DFT results

RPBE//rev-vdW-DF2 predicts that the Langmuir–Hinshelwood step Al(N(CH3)2)3* + RuCl4* → Al(N(CH3)2)3Cl* + RuCl3* on the Al-terminated RuAl(100) slab (remark: the barrier may be too low, as DFT didn't follow the whole path; a lower minimum lies just before the saddle; only an estimate, as no saddle converged) has an activation energy relative to the separately adsorbed reactants of 0.42 eV.